At the DFT (r2SCAN) level, a (101)-oriented orthorhombic Nb-W-Mo-Bi compound Nb4WMo2Bi surface [Pmmm, no. 47] shows an electron work function of 3.85 eV.

According to DFT (r2SCAN), monoclinic yttrium gallium molybdenum oxide YGaMoO6 [P2_1/c, no. 14] has a calculated E_gap of 3.49 eV.

At the DFT (r2SCAN) level, FePtIrTe5 [P3m1] shows a shear modulus of 18 GPa and a tensile modulus of 47 GPa.

According to DFT (r2SCAN), tetragonal pentavanadium trisilicide has a bulk modulus B of 203 GPa.

According to DFT (r2SCAN), tetragonal technetium manganese boride TcMn2B [I-4, no. 82] has a net magnetic moment μ of 0.01 μB per atom.

According to r²SCANh, monoclinic beryllium aluminum sulfide BeAl2S4 [Pc, no. 7] has a calculated E_gap of 4.63 eV.

At the DFT (r2SCAN) level, Sr2RhSe3F [C2/m] shows a cell volume per atom of 23.6 A^3/atom.

At the DFT (r2SCAN) level, hexagonal Co-Sn compound CoSn [P6_3/mmc, no. 194] shows a cell volume per atom of 17.3 A^3/atom.

According to DFT (r2SCAN), a (041)-oriented orthorhombic Pt-Cd-In compound Pt2Cd2In3 surface [Cmc2_1, no. 36] has a surface energy of 0.79 J/m².

According to r²SCAN+rVV10, monoclinic magnesium nickel antimonide Mg3NiSb [P2, no. 3] (remark: the magnetic order is undecided) has a maximum local magnetic moment of 0.41 μ_B, a saturation magnetization of 0.02 T, a magnitude of the spin polarization at the Fermi level of 17 % and a min(E_non-FM) − EFM of 0.0 meV per magnetic atom.

According to DFT (r2SCAN), rhombohedral Mn-Be compound Mn2Be17 [R-3m, no. 166] has a crystal density of 2.72 g cm⁻³, a decomposition energy (negative if stable) of -10 meV/atom, an E_coh per atom of 3.83 eV atom⁻¹ and a total DOS at the Fermi energy of 0.12 per eV per atom.

At the DFT (r2SCAN) level, Ca3Sc2Si3O12 [Ia-3d] shows a formation energy per atom of -3.46 eV atom⁻¹.

At the DFT (r2SCAN) level, tetragonal lithium iron nitride [I-42d, no. 122] shows a crystal density of 3.22 g cm⁻³, a decomposition energy (negative if stable) of 26 meV/atom and an E_coh per atom of 3.70 eV atom⁻¹.

At the DFT (r2SCAN) level, hexagonal Mn-Be-Al compound MnBe4Al [P6_3mc, no. 186] shows a cell volume per atom of 9.5 A^3/atom.

At the DFT (PBEsol) level, orthorhombic ordered Co2Ge0.5Si0.5 [Pna2_1, no. 33] shows a maximum local magnetic moment of 0.67 μ_B, a saturation magnetization of 0.36 T, a magnitude of the spin polarization at the Fermi level of 20 % and a min(E_non-FM) − EFM of 7 meV per magnetic atom.

According to DFT (r2SCAN), orthorhombic V-W-Cu compound VWCu2 [Ibam, no. 72] has a formation energy per atom of -0.02 eV atom⁻¹.

According to DFT (PBEsol), a (100)-oriented cubic Fe-Ni compound FeNi surface [Fd-3m, no. 227] has a surface energy of 2.68 J/m².

At the DFT (r2SCAN) level, the (100) surface of Ti2C [Fd-3m] shows a surface energy of 2.06 J/m².

At the DFT (PBEsol) level, triclinic Cr2MnMgGd4O12 [P-1, no. 2] (remark: the magnetic order is undecided) shows a maximum local magnetic moment of 6.75 μ_B, a saturation magnetization of 1.34 T, a magnitude of the spin polarization at the Fermi level of 51 % and a min(E_non-FM) − EFM of -41 meV per magnetic atom.

At the r²SCAN+rVV10 level, hexagonal TcClF3 [P6_3/m, no. 176] shows a crystal density of 3.74 g cm⁻³, a decomposition energy (negative if stable) of 23 meV/atom and an E_coh per atom of 4.15 eV atom⁻¹.

At the r²SCAN+U level, triclinic magnesium cobalt oxide MgCoO3 [P-1, no. 2] shows a shear modulus of 100 GPa and a tensile modulus of 254 GPa.

At the DFT (r2SCAN) level, Fe4Rh3Pd [P4/mmm] shows a formation energy per atom of -0.17 eV atom⁻¹.

According to DFT (r2SCAN), CuGaO [I4/mmm] has a formation energy per atom of -0.43 eV atom⁻¹.

According to r²SCAN+rVV10, monoclinic potassium vanadium molybdenum oxide KVMoO6 [Cm, no. 8] has a cell volume per atom of 13.6 A^3/atom.

At the DFT (r2SCAN) level, orthorhombic copper gold germanide Cu2AuGe [Pmma, no. 51] shows a cell volume per atom of 15.8 A^3/atom.

At the DFT (r2SCAN) level, AgRuTaO5 [Pc] shows a crystal density of 8.24 g cm⁻³, a decomposition energy (negative if stable) of 42 meV/atom and an E_coh per atom of 5.72 eV atom⁻¹.

According to r²SCAN+rVV10, tetragonal nickel zirconium sulfide Ni2ZrS4 [I4_1/a, no. 88] has a cell volume per atom of 16.3 A^3/atom.

According to r²SCAN+rVV10, In5As4P [R3m] has a crystal density of 5.45 g cm⁻³, a decomposition energy (negative if stable) of 4 meV/atom and an E_coh per atom of 3.26 eV atom⁻¹.

According to DFT (r2SCAN), orthorhombic V2SiO4 [Imma, no. 74] has a crystal density of 4.56 g cm⁻³, a decomposition energy (negative if stable) of 25 meV/atom and an E_coh per atom of 6.22 eV atom⁻¹.

At the r²SCAN+rVV10 level, CuPt3CrS5 [P-1] (remark: the magnetic order is undecided) shows a net magnetic moment μ of 0.01 μB per atom.

At the DFT (r2SCAN) level, orthorhombic calcium copper nickel nitride Ca3CuNi2N3 [Cccm, no. 66] shows a crystal density of 4.27 g cm⁻³ and an E_coh per atom of 4.48 eV atom⁻¹.

According to DFT (r2SCAN), W2ReBe4B4 [I4/mmm] has a cell volume per atom of 8.8 A^3/atom.